* AlBN2 (space group R3m), +1% biaxial strain in the (0001) plane: PBEsol ΔE vs. the undeformed cell 2.768 meV per atom, ⟨σ_∥⟩ (tension positive) 5.544 GPa
* HfZrTiN3 (space group P3m1), on the lattice of HfZrVN3: AM05 average DOS within approximately ±0.2 eV of the Fermi level 0.313 states/eV per atom
* Sc2InAlN4 (space group No. 119), +1.6% isotropic strain within the (100) plane: PBEsol ΔE vs. the undeformed cell 6.344 meV per atom, ⟨σ_∥⟩ (tension positive) 5.756 GPa
* AlPS2Te2 (space group C2): PET-OMAD-S+D3(BJ) (machine-learned potential) volume 26.2 Å³ per atom